{"compound": "W", "system": "+0.75% biaxial strain in the (110) plane", "method": "DFT (PBE)", "average DOS within approximately ±0.2 eV of the Fermi level [states/eV per atom]": 0.455, "mean Fermi speed [10⁵ m/s]": 7.924, "strain energy [meV per atom]": 2.379, "avg. in-plane stress (+ = tension) [GPa]": 3.762}
{"compound": "MgBi", "space_group": "P-6m2, hexagonal", "system": "-1% biaxial strain in the (0001) plane", "method": "r2SCAN meta-GGA", "remark": "doubtful: it relaxed to a cell whose proportions differ from the given one's by over 8%", "average DOS within approximately ±0.2 eV of the Fermi level [states/eV per atom]": 0.567, "mean Fermi speed [10⁵ m/s]": 8.777, "strain energy [meV per atom]": 0.313, "avg. in-plane stress (+ = tension) [GPa]": -0.190}
{"compound": "TiNbO4", "space_group": "Cmmm, orthorhombic", "system": "+2.25% shear strain between [010] and [001]", "method": "r2SCAN meta-GGA", "average DOS within approximately ±0.2 eV of the Fermi level [states/eV per atom]": 0.584}
{"compound": "L12 Fe3Pd", "space_group": "Pm-3m, cubic", "method": "BLYP", "average DOS within approximately ±0.2 eV of the Fermi level [states/eV per atom]": 1.226, "mean Fermi speed [10⁵ m/s]": 2.912, "spin polarisation in the vicinity of the Fermi level [%]": -76.93, "largest local magnetic moment (spin contribution) [Bohr magnetons]": 2.810}
{"compound": "InGa3Te4", "space_group": "P3m1", "system": "+3% biaxial strain in the (0001) plane", "method": "PBE+D3(BJ)", "remark": "doubtful", "average DOS within approximately ±0.2 eV of the Fermi level [states/eV per atom]": 0.025}
{"compound": "Li2AgSn", "space_group": "F-43m", "system": "at 5 GPa", "method": "DFT-LDA", "average DOS within approximately ±0.2 eV of the Fermi level [states/eV per atom]": 0.243, "mean Fermi speed [10⁵ m/s]": 10.64}
{"compound": "NaCu2", "space_group": "P6/mmm, hexagonal", "method": "rSCAN", "average DOS within approximately ±0.2 eV of the Fermi level [states/eV per atom]": 0.267}
{"compound": "MnRuNiGe", "space_group": "F-43m", "system": "on the lattice of MnCoNiGe", "method": "DFT (PBEsol)", "average DOS within approximately ±0.2 eV of the Fermi level [states/eV per atom]": 0.774, "mean Fermi speed [10⁵ m/s]": 2.784, "spin polarisation in the vicinity of the Fermi level [%]": -29.07, "largest local magnetic moment (spin contribution) [Bohr magnetons]": 3.125}